Computed values

Crystal; Symmetry; Method; Result
monoclinic NaBaUN3; C2/c; DFT (r2SCAN); "average Bader volume per Na atom 9.1 Å^3; average Bader volume per Ba atom 25.8 Å^3; average Bader volume per U atom 18.0 Å^3; average Bader volume per N atom 18.2 Å^3"
C12H14B2F8N2; P21/c; r2SCAN+rVV10; "average Bader volume per C atom 9.6 Å^3; average Bader volume per H atom 5.1 Å^3; average Bader volume per B atom 1.0 Å^3; average Bader volume per N atom 11.2 Å^3; average Bader volume per F atom 15.4 Å^3"
alpha-caesium chloride; Pm-3m; r2SCAN+rVV10; "average Bader volume per Cs atom 34.7 Å^3; average Bader volume per Cl atom 33.5 Å^3"
Y2Zr3Ir2; C2/m; DFT (r2SCAN); "average Bader volume per Y atom 18.0 Å^3; average Bader volume per Zr atom 20.5 Å^3; average Bader volume per Ir atom 31.9 Å^3"
monoclinic ZrTi3Ni2; C2/m; DFT (r2SCAN); "average Bader volume per Zr atom 15.2 Å^3; average Bader volume per Ti atom 13.8 Å^3; average Bader volume per Ni atom 18.5 Å^3"
orthorhombic TiPtZn; Cmcm; DFT (r2SCAN); "average Bader volume per Ti atom 9.8 Å^3; average Bader volume per Pt atom 23.2 Å^3; average Bader volume per Zn atom 13.1 Å^3"
orthorhombic Cs2InGaS4; Fddd; r2SCAN+rVV10; "average Bader volume per Cs atom 39.9 Å^3; average Bader volume per In atom 18.3 Å^3; average Bader volume per Ga atom 12.4 Å^3; average Bader volume per S atom 36.0 Å^3"
hexagonal SrAg2Al; P63/mmc; DFT (r2SCAN); "average Bader volume per Sr atom 21.6 Å^3; average Bader volume per Ag atom 29.0 Å^3; average Bader volume per Al atom 18.9 Å^3"
ScAg6Zn8; R-3; DFT (r2SCAN); "average Bader volume per Sc atom 12.4 Å^3; average Bader volume per Ag atom 19.2 Å^3; average Bader volume per Zn atom 15.2 Å^3"
monoclinic Ag3RuBr7; Cm; r2SCAN+rVV10; "average Bader volume per Ag atom 22.0 Å^3; average Bader volume per Ru atom 14.2 Å^3; average Bader volume per Br atom 29.9 Å^3"
rhombohedral Fr2BaP2O6; R-3m; DFT (r2SCAN); "average Bader volume per Fr atom 37.3 Å^3; average Bader volume per Ba atom 24.8 Å^3; average Bader volume per P atom 5.5 Å^3; average Bader volume per O atom 17.5 Å^3"
orthorhombic SiC6N4H8F6; Cmmm; r2SCAN+rVV10; "average Bader volume per Si atom 2.3 Å^3; average Bader volume per C atom 10.0 Å^3; average Bader volume per N atom 11.8 Å^3; average Bader volume per H atom 3.2 Å^3; average Bader volume per F atom 15.0 Å^3"
rhombohedral Y2Ni5Zn12; R-3m; DFT (r2SCAN); "average Bader volume per Y atom 15.8 Å^3; average Bader volume per Ni atom 13.2 Å^3; average Bader volume per Zn atom 14.6 Å^3"
Sb4Se3S3; P21/m; r2SCAN+rVV10; "average Bader volume per Sb atom 23.1 Å^3; average Bader volume per Se atom 30.7 Å^3; average Bader volume per S atom 26.6 Å^3"
orthorhombic CuMgPt2O6; Cmmm; r2SCAN+U; "average Bader volume per Cu atom 11.1 Å^3; average Bader volume per Mg atom 5.0 Å^3; average Bader volume per Pt atom 13.0 Å^3; average Bader volume per O atom 11.0 Å^3"
Na3AlAs2; Ibam; DFT (r2SCAN); "average Bader volume per Na atom 11.0 Å^3; average Bader volume per Al atom 7.8 Å^3; average Bader volume per As atom 51.8 Å^3"
CaB2N2H10; C2; r2SCAN+rVV10; "average Bader volume per Ca atom 12.6 Å^3; average Bader volume per B atom 2.9 Å^3; average Bader volume per N atom 15.3 Å^3; average Bader volume per H atom 7.1 Å^3"
monoclinic Zr4GeSi3; Pm; DFT (r2SCAN); "average Bader volume per Zr atom 15.2 Å^3; average Bader volume per Ge atom 21.3 Å^3; average Bader volume per Si atom 20.5 Å^3"
soddyite (U2SiO8·2H2O); -; DFT (r2SCAN); "average Bader volume per U atom 14.4 Å^3; average Bader volume per H atom 2.0 Å^3; average Bader volume per Si atom 2.9 Å^3; average Bader volume per O atom 16.5 Å^3"
La2Ni3Cu; Fmmm; DFT (r2SCAN); "average Bader volume per La atom 21.9 Å^3; average Bader volume per Ni atom 18.3 Å^3; average Bader volume per Cu atom 18.0 Å^3"
monoclinic Cs2AgP2O7; Cc; DFT (r2SCAN); "average Bader volume per Cs atom 37.6 Å^3; average Bader volume per Ag atom 18.9 Å^3; average Bader volume per P atom 3.0 Å^3; average Bader volume per O atom 17.5 Å^3"
Pb; Im-3m; DFT (r2SCAN); average Bader volume per Pb atom 31.0 Å^3
tetragonal CaTaRh2; P4/mmm; DFT (r2SCAN); "average Bader volume per Ca atom 13.6 Å^3; average Bader volume per Ta atom 13.1 Å^3; average Bader volume per Rh atom 23.3 Å^3"
orthorhombic Nb3Ru2Ir; Cmmm; DFT (r2SCAN); "average Bader volume per Nb atom 13.1 Å^3; average Bader volume per Ru atom 17.9 Å^3; average Bader volume per Ir atom 20.1 Å^3"
orthorhombic BaZn2Sb2; Pnma; r2SCAN+rVV10; "average Bader volume per Ba atom 28.5 Å^3; average Bader volume per Zn atom 17.9 Å^3; average Bader volume per Sb atom 36.3 Å^3"
Li3BO3; P21/c; DFT (r2SCAN); "average Bader volume per Li atom 2.9 Å^3; average Bader volume per B atom 1.5 Å^3; average Bader volume per O atom 16.6 Å^3"
trigonal Rb2NbF6; P-3m1; DFT (r2SCAN); "average Bader volume per Rb atom 24.4 Å^3; average Bader volume per Nb atom 10.7 Å^3; average Bader volume per F atom 15.3 Å^3"
monoclinic Li5RuO6; C2/m; DFT (r2SCAN); "average Bader volume per Li atom 2.8 Å^3; average Bader volume per Ru atom 8.7 Å^3; average Bader volume per O atom 13.0 Å^3"
rhombohedral Sc4Cu2GaAl; R-3m; DFT (r2SCAN); "average Bader volume per Sc atom 12.0 Å^3; average Bader volume per Cu atom 22.3 Å^3; average Bader volume per Ga atom 28.0 Å^3; average Bader volume per Al atom 24.9 Å^3"
tetragonal RuRh3In4; P4/mmm; DFT (r2SCAN); "average Bader volume per Ru atom 17.9 Å^3; average Bader volume per Rh atom 18.0 Å^3; average Bader volume per In atom 14.9 Å^3"
TlSiF5; Imm2; DFT (r2SCAN); "average Bader volume per Tl atom 32.0 Å^3; average Bader volume per Si atom 2.5 Å^3; average Bader volume per F atom 16.4 Å^3"
tetragonal CoNi3Ga4; I4/mmm; DFT (r2SCAN); "average Bader volume per Co atom 11.9 Å^3; average Bader volume per Ni atom 12.1 Å^3; average Bader volume per Ga atom 11.8 Å^3"